First-principles data

At the r2SCAN+rVV10 level, monoclinic BiZnSr₃ in C2/m shows a quadrupole coupling size (Bi) of 140 MHz and a highest NQR line (Bi) of 22.8 MHz.

At the r2SCAN level, ScIrCuSi2 in I-4m2 shows a quadrupole coupling size (Ir) of 206 MHz and a highest NQR line (Ir) of 103 MHz.

According to r2SCAN, tetragonal ZnCoSrGe₂ in I4̄m2 has a quadrupole coupling size (Co) of 72.5 MHz, a highest NQR line (Co) of 14.9 MHz, a field gradient Vzz (Zn) of -0.16 ×10²¹ V/m², a field gradient's asymmetry (Zn) of 0.39, a quadrupole coupling size (Zn) of 0.483 MHz and a highest NQR line (Zn) of 0.141 MHz.

According to r2SCAN, orthorhombic Ir₂Ru in Immm has a quadrupole coupling size (Ir) of 14.3 MHz and a highest NQR line (Ir) of 7.26 MHz.

At the r2SCAN level, Ca2Pd3AuAs4 in P-4m2 shows a quadrupole coupling size (Au) of 11.4 MHz and a highest NQR line (Au) of 5.69 MHz.

At the r2SCAN+rVV10 level, tetragonal OsRb₂Br₅Cl in I4mm shows a quadrupole coupling size (Os) of 645 MHz and a highest NQR line (Os) of 322 MHz.

According to r2SCAN, tetragonal AuLa₂O₂ in I4/mmm has a quadrupole coupling size (Au) of 444 MHz and a highest NQR line (Au) of 222 MHz.

According to r2SCAN, rhombohedral ZnAu₂PdSc₄ in R3̄m has a quadrupole coupling size (Au) of 32.4 MHz and a highest NQR line (Au) of 16.2 MHz.

At the r2SCAN level, orthorhombic Au₂CuCa₅ in Pbam shows a quadrupole coupling size (Au) of 47.7 MHz and a highest NQR line (Au) of 25.4 MHz.

According to r2SCAN, tetragonal IrLaSi₃ in I4mm has a quadrupole coupling size (Ir) of 212 MHz and a highest NQR line (Ir) of 106 MHz.

At the r2SCAN level, monoclinic InIr₂La₂ in C2/c shows a quadrupole coupling size (Ir) of 552 MHz and a highest NQR line (Ir) of 297 MHz.

At the r2SCAN+U+rVV10 level, triclinic Au₂MnF₈ in P1̄ shows a quadrupole coupling size (Au) of 289 MHz and a highest NQR line (Au) of 152 MHz.